Simulation summary

According to r2SCAN+U, Co2O5As [Pnnm, no. 58] has an arsenic electric field gradient (Vzz) of 7.73 ×10²¹ V/m², a (Vxx − Vyy)/Vzz at the As site of 0.01, an absolute value of eQV_zz/h at the arsenic nucleus of 58.1 MHz and a frequency of the uppermost As NQR line of 29.0 MHz.
According to r2SCAN shifted to the HSE06 gap, Y(SeO3)Cl [Pnma] has a na(589 nm) of 1.76, a refractive index n along [010] at λ = 589 nm of 1.81 and a refractive index n in the crystallographic c direction at λ = 589 nm of 1.86.